DFT results

| Crystal | Symmetry | Theory | Remark | Result |
|---|---|---|---|---|
| AlInWO6 | P312 | SevenNet-0+D3(BJ) (machine-learned potential) | - | shear modulus (Hill average) 97.15 GPa; Young's modulus (Hill average) 252.7 GPa; highest zone-centre vibration of the computed cell 814.9 cm⁻¹; energy of mixing from Al2WO6 and In2WO6 in the P-31m structure 43.32 meV/atom; Poisson's ratio (Hill average) 0.300; longitudinal speed of sound in a polycrystal 6.873 km/s |
| orthorhombic TaWNb<sub>2</sub>P<sub>4</sub> | Fmm2, No. 42 | PET-OMat-S (machine-learned potential) | - | shear modulus (Hill average) 127.1 GPa; Young's modulus (Hill average) 313.2 GPa; Poisson's ratio (Hill average) 0.232; longitudinal speed of sound in a polycrystal 6.386 km/s; transverse speed of sound in a polycrystal 3.774 km/s; elastic Debye temperature 497.3 K |
| ZnInAlSeS3 | P1 | PET-OMAD-S (machine-learned potential) | - | shear modulus (Hill average) 23.03 GPa; Young's modulus (Hill average) 58.04 GPa; highest zone-centre vibration of the computed cell 433.2 cm⁻¹; energy of mixing from ZnInAlS4 and ZnInAlSe4 in the I-4 structure 2.604 meV/atom; Poisson's ratio (Hill average) 0.260; longitudinal speed of sound in a polycrystal 4.232 km/s |
| Sc5AlN6 | Cmmm | PET-OMat-S (machine-learned potential) | - | shear modulus (Hill average) 150.6 GPa; Young's modulus (Hill average) 359.9 GPa; Poisson's ratio (Hill average) 0.195; longitudinal speed of sound in a polycrystal 9.750 km/s; transverse speed of sound in a polycrystal 6.003 km/s; elastic Debye temperature 883.6 K |
| Mo2VC2 | R-3m | PET-OMat-S (machine-learned potential) | - | shear modulus (Hill average) 115.0 GPa; Young's modulus (Hill average) 301.0 GPa; elastic constant C11 455.1 GPa; elastic constant C12 146.3 GPa; elastic constant C13 191.0 GPa; elastic constant C33 387.7 GPa |
| orthorhombic CsLiHgTe<sub>2</sub> | Cmme, No. 67 | DFT (PBEsol) | - | shear modulus (Hill average) 7.57 GPa; Young's modulus (Hill average) 19.50 GPa; Poisson's ratio (Hill average) 0.289; longitudinal speed of sound in a polycrystal 2.119 km/s; transverse speed of sound in a polycrystal 1.155 km/s; elastic Debye temperature 117.4 K |
| Co3Pt6CuNi2 | C2/m | MACE-MPA-0 (machine-learned potential) | - | shear modulus (Hill average) 89.56 GPa; Young's modulus (Hill average) 236.7 GPa; highest zone-centre vibration of the computed cell 226.3 cm⁻¹; energy of mixing from CoPt2Cu and CoPt2Ni in the R-3m structure 9.589 meV/atom; Poisson's ratio (Hill average) 0.322; longitudinal speed of sound in a polycrystal 4.706 km/s |
| tetragonal Cr<sub>4</sub>Ga | I4/m, No. 87 | MACE-MPA-0 (machine-learned potential) | - | shear modulus (Hill average) 110.3 GPa; Young's modulus (Hill average) 271.0 GPa; elastic constant C11 297.4 GPa; elastic constant C12 90.80 GPa; elastic constant C13 101.1 GPa; elastic constant C33 320.2 GPa |
| K2PtF6 | Fm-3m | PET-MAD-S 1.6 (machine-learned potential) | - | shear modulus (Hill average) 13.11 GPa; Young's modulus (Hill average) 32.99 GPa; elastic constant C11 39.85 GPa; elastic constant C12 14.16 GPa; elastic constant C44 13.29 GPa; Poisson's ratio (Hill average) 0.258 |
| rhombohedral SnSb<sub>2</sub>S<sub>2</sub>Te<sub>2</sub> | R3m, No. 160 | DFT-LDA | - | shear modulus (Hill average) 25.93 GPa; Young's modulus (Hill average) 65.38 GPa; elastic constant C11 95.86 GPa; elastic constant C12 30.59 GPa; elastic constant C13 30.61 GPa; elastic constant C33 51.91 GPa |
| tetragonal K<sub>2</sub>MgCdP<sub>2</sub> | P-4m2, No. 115 | PET-OMAD-S (machine-learned potential) | - | shear modulus (Hill average) 20.67 GPa; Young's modulus (Hill average) 50.83 GPa; elastic constant C11 77.82 GPa; elastic constant C12 11.01 GPa; elastic constant C13 16.25 GPa; elastic constant C33 45.74 GPa |
| trigonal La<sub>3</sub>O<sub>2</sub>S | P-3m1, No. 164 | MACE-MPA-0 (machine-learned potential) | - | shear modulus (Hill average) 46.60 GPa; Young's modulus (Hill average) 121.1 GPa; elastic constant C11 150.2 GPa; elastic constant C12 68.10 GPa; elastic constant C13 78.57 GPa; elastic constant C33 154.5 GPa |
| rhombohedral ScF<sub>3</sub> | R-3c, No. 167 | DFT (PBEsol) | - | shear modulus (Hill average) 30.65 GPa; Young's modulus (Hill average) 67.91 GPa; elastic constant C11 66.78 GPa; elastic constant C12 -13.21 GPa; elastic constant C13 24.82 GPa; elastic constant C33 72.91 GPa |
| rhombohedral Pb<sub>2</sub>HfTiO<sub>6</sub> | R3, No. 146 | MACE-MPA-0 (machine-learned potential) | doubtful: it relaxed to a cell whose proportions differ from the given one's by over 8% | shear modulus (Hill average) 13.85 GPa; Young's modulus (Hill average) 35.00 GPa; elastic constant C11 127.7 GPa; elastic constant C12 42.91 GPa; elastic constant C13 2.65 GPa; elastic constant C33 9.67 GPa |
| orthorhombic LaY<sub>3</sub>Co<sub>4</sub> | Imm2, No. 44 | MACE-MPA-0 (machine-learned potential) | - | shear modulus (Hill average) 31.38 GPa; Young's modulus (Hill average) 83.35 GPa; highest zone-centre vibration of the computed cell 301.4 cm⁻¹; energy of mixing from LaCo and YCo in the P63/mmc structure 6.553 meV/atom; Poisson's ratio (Hill average) 0.328; longitudinal speed of sound in a polycrystal 4.383 km/s |
| Pb3SrTa2O9 | P63/m | SevenNet-0 (machine-learned potential) | - | shear modulus (Hill average) 21.56 GPa; Young's modulus (Hill average) 59.46 GPa; elastic constant C11 129.7 GPa; elastic constant C12 89.30 GPa; elastic constant C13 56.43 GPa; elastic constant C33 97.01 GPa |